DFT results

SiC (F-43m), interstitial Al at the C core of the 90° Shockley partial, Burgers vector 1/6⟨112⟩, line along ⟨110⟩, glide plane (111), core structure: glide set, with the double-period reconstruction, one defect per 12.3 Å of line | r²SCAN (remark: this method missed its lab check in Si) | defect–dislocation binding energy at E$_F$ = E$_V$ + 0.52 eV, positive for attraction: 2.13 eV | defect–dislocation binding energy at E$_F$ = E$_V$ + 1.72 eV, positive for attraction: 4.86 eV
silicon (Fd-3m), W substituting for Si at the interstitial-type Frank partial, Burgers vector 1/3⟨111⟩, line along ⟨110⟩, fault plane (111), core structure: 5/7 ring, with every atom fourfold, one defect per 15.4 Å of line | r²SCAN (remark: this method missed its lab check) | defect–dislocation binding energy for q = 0, positive for attraction: 1.52 eV | defect–dislocation binding energy for q = -1, positive for attraction: 1.78 eV
gallium(III) arsenide (F-43m), undissociated screw dislocation with interstitial Zn at its core,, Burgers vector 1/2⟨110⟩, line along ⟨110⟩, core structure: glide set, reconstructed with a double period, one defect per 16.0 Å of line | r²SCAN (remark: this method missed its lab check in Si) | binding energy to the dislocation (positive = attractive) for a mid-gap Fermi level, charge state 0 at the core and +2 in the bulk: 2.21 eV | defect–dislocation binding energy for q = 0, positive for attraction: 2.35 eV